First-principles data

At the HSE level, the complex formed by Si substituting for Hf and Ta substituting for Hf (Si_Hf–Ta_Hf) in HfO2 [Pca21] (charge -2, spin 1/2, about C1 symmetry, nucleus: Hf with 7 O at 2.05 to 2.30 Å, 3.47 Å from the atom with the most spin) (remark: the electron may be partly the host's own) shows a net spin on the atom (in its Voronoi cell) of 0.002 electrons and a net d spin on the atom (in its PAW sphere) of 0.001 electrons.
According to PBEsol on HSE06 geometries, the complex formed by P substituting for C and O at an interstitial site (P_C–O_i) in 4H-SiC (4H polytype, charge 0, spin 1/2, on the quasi-cubic site of C, about C1 symmetry, nucleus: Si with 4 C at 1.88 to 1.90 Å, 2.69 Å from the atom with the most spin) (remark: this charge is never the stable one; probably depends on the cell's size; sensitive to the k-mesh) has a net spin on the atom (in its Voronoi cell) of 0.038 electrons.